Sr2TiSnO6 (I4/m), (100) surface, 8.4 Å film by GGA-PBE -> conduction band minimum below the vacuum level 3.9 eV
BiSb<sub>5</sub>Se<sub>3</sub>Te<sub>6</sub> (No. 8), isolated sheet, 1 layer thick by rVV10 -> valence band maximum below the vacuum level 5.3 eV
Bi2OSe2 (P4/nmm), (100) surface, 4.0 Å film by GGA-PBE -> conduction band minimum below the vacuum level 4.5 eV
hexagonal GeO<sub>2</sub> by GGA-PBE -> a 5.091 angstrom, c-axis lattice parameter 5.768 angstrom, density ρ 4.027 g/cc, average nearest-neighbor distance 1.767 angstrom, average distance d<sub>avg</sub> from Ge to the 4 nearest atoms 1.769 angstrom; vs measured: a = 4.987, c = 5.652 Å (α-quartz type, 299 K), density 4.228 g/cm³ (α-quartz type, 298 K)
GaAs(110) surface, film 12.2 angstroms in thickness by GGA-PBE -> calculated E<sub>g</sub> (direct) 0.863 eV; vs measured: bulk GaAs (cubic, F-43m): band gap 1.42 eV (direct)
CoNiSi<sub>2</sub> (No. 25) by PET-OMat-S (machine-learned potential) -> average volume per atom 11 Å^3/atom
wurtzite SnC(11-20) surface, 3.5 Å layer with hydrogen surface passivation by PBE0@PBE -> conduction band minimum below the vacuum level 1.0 eV
NaLiC<sub>2</sub> (No. 44) by r²SCAN+D3(BJ) -> calculated band gap E<sub>g</sub> 3.8 eV
Pt2SSe3 (P3m1), I substituting for Se (site 3 of 3), 8.33% I by PBE+rVV10L -> density of states N(E) averaged over approximately E<sub>F</sub> ± 0.4 eV 0.303 states/eV per atom
GaP, film with its surfaces parallel to the (110) planes, film thickness ~10 Å by GGA-PBEsol -> valence band maximum below the vacuum level 5.3 eV
WMo<sub>3</sub>Te<sub>5</sub>Se<sub>3</sub> (No. 6) by LDA (remark: doubtful: it includes the strain energy of another functional's geometry) -> formation enthalpy -0.4 eV/atom
GeSi<sub>2</sub>C<sub>2</sub>Sn(100) surface (No. 119), film 3.5 angstroms in thickness by r²SCAN -> conduction band minimum below the vacuum level 3.6 eV
AuCuSn2 (Pnnm), (001) surface, 8.6 Å film by LDA -> density of states N(E) averaged over approximately E<sub>F</sub> ± 0.2 eV 0.356 states/eV per atom
NiZnInSb(11-20) surface (No. 156), film 8.5 angstroms in thickness by GGA-PBE -> average nearest-neighbor distance 2.551 angstrom, film thickness (nucleus to nucleus) 6.632 angstrom, closest atom–atom distance 2.512 angstrom
tetragonal YC2 (I4/mmm), (100) surface, 3.6 Å film by r²SCAN -> WF 3.4 eV
Ba<sub>2</sub>TiNbS<sub>6</sub> (No. 164) by GGA-PBEsol -> a 6.725 angstrom, c-axis lattice parameter 5.680 angstrom, density ρ 4.537 g/cc, average nearest-neighbor distance 2.618 angstrom, closest atom–atom distance 2.429 angstrom
WMo<sub>3</sub>SSe<sub>7</sub> (No. 8), isolated sheet, 2 monolayers by r²SCAN+D3(BJ) (remark: doubtful) -> valence band maximum below the vacuum level 5.4 eV
MgCdS<sub>2</sub> (No. 166), indium substitutional on cadmium, sublattice concentration 1/7 by MS2 (remark: doubtful: it includes the strain energy of another functional's geometry) -> substitutional energy 0.7 eV
TiOBr (No. 59), isolated sheet, 2 monolayers by LDA -> WF 5.1 eV
Pt<sub>2</sub>Al<sub>3</sub> (No. 164), neutral vacancy on the aluminum sublattice (6-fold site), 30-atom supercell, Al-rich conditions by PET-MAD-S 1.6 (machine-learned potential) -> formation enthalpy 2.4 eV
NiSi<sub>2</sub> (No. 225), tin substitutional on silicon, sublattice concentration 1/16 by PET-MAD-S 1.6 (machine-learned potential) -> substitutional energy 1.6 eV
δ′-NbN (P63/mmc), S substituting for N, 1 in 18 by GGA-PBEsol -> a 2.982 angstrom, c-axis lattice parameter 5.559 angstrom, average nearest-neighbor distance at the 6-coordinate dopant site 2.331 angstrom, relative change in volume per atom 2.662 %
In3AlGaP5 (Cm), (010) surface, 4.0 Å film by AM05 -> conduction band minimum below the vacuum level 3.5 eV
Ti(001) surface (No. 225), film 18.3 angstroms in thickness by GGA-PBEsol -> average nearest-neighbor distance 2.812 angstrom, film thickness (nucleus to nucleus) 16.01 angstrom, closest atom–atom distance 2.750 angstrom